{"formula": "unsupported (101) nanosheet comprising 12 cationic layers of orthorhombic Pca21-Hf0.5Zr0.5O2", "case": "c-axis polarization, alternating hafnium and zirconium planes, uncovered surfaces", "xc": "r2SCAN+rVV10", "remark": "this method missed its lab check; it may have no barrier to the lower form; only metastable", "percent change in the distance between cation planes 1 and 2 with respect to the bulk (counting from the positively polarized surface) [%]": -26.0, "percent change in the distance between cation planes 2 and 3 with respect to the bulk (counting from the positively polarized surface) [%]": 13.4, "percent change in the distance between cation planes 3 and 4 with respect to the bulk (counting from the positively polarized surface) [%]": -5.7, "percent change in the distance between cation planes 4 and 5 with respect to the bulk (counting from the positively polarized surface) [%]": 1.7, "percent change in the distance between cation planes 5 and 6 with respect to the bulk (counting from the positively polarized surface) [%]": 0.7, "percent change in the distance between cation planes 6 and 7 with respect to the bulk (counting from the positively polarized surface) [%]": 1.0}
{"formula": "freestanding (111)-oriented film of R3-phase HfO2 (5 cation layers thick)", "case": "indexed on a 5.1 × 5.1 × 5.1 Å cell, with 2 H2O taken up on each face per 44 Å² cell, faces named by its polarization as cut", "xc": "r2SCAN+rVV10", "remark": "not checked against measurements; the film left that phase as it relaxed, and what it became depends on the search", "percent change in the distance between cation planes 1 and 2 with respect to the bulk (counting from the positively polarized surface) [%]": 3.5, "percent change in the distance between cation planes 2 and 3 with respect to the bulk (counting from the positively polarized surface) [%]": 3.2, "percent change in the distance between cation planes 3 and 4 with respect to the bulk (counting from the positively polarized surface) [%]": 3.2, "percent change in the distance between cation planes 4 and 5 with respect to the bulk (counting from the positively polarized surface) [%]": 3.5}
{"formula": "unsupported (111) nanosheet comprising 8 cationic layers of orthorhombic Pca21-ZrO2", "case": "P along [001], double-sided H2O adsorption (4 per face) with 1 H⁺ removed at P+ and re-adsorbed at P−, all per 46 Å² cell", "xc": "r2SCAN+rVV10", "remark": "not checked against measurements", "percent change in the distance between cation planes 1 and 2 with respect to the bulk (counting from the positively polarized surface) [%]": -0.6, "percent change in the distance between cation planes 2 and 3 with respect to the bulk (counting from the positively polarized surface) [%]": -0.3, "percent change in the distance between cation planes 3 and 4 with respect to the bulk (counting from the positively polarized surface) [%]": -0.1, "percent change in the distance between cation planes 4 and 5 with respect to the bulk (counting from the positively polarized surface) [%]": 0.0, "percent change in the distance between cation planes 5 and 6 with respect to the bulk (counting from the positively polarized surface) [%]": 0.0, "percent change in the distance between cation planes 6 and 7 with respect to the bulk (counting from the positively polarized surface) [%]": -0.1}
{"formula": "4-cation-layer rutile (P42/mnm) TiO2(110) slab in vacuum", "case": "2×1 cell, with 1 × (O replaced by 2 F) on each face per 38 Å² cell", "xc": "r2SCAN+rVV10", "remark": "not checked against measurements", "percent change in the distance between cation planes 1 and 2 with respect to the bulk (counting inward from each surface and averaging the two) [%]": 1.8, "percent change in the distance between cation planes 2 and 3 with respect to the bulk (counting inward from each surface and averaging the two) [%]": 1.1}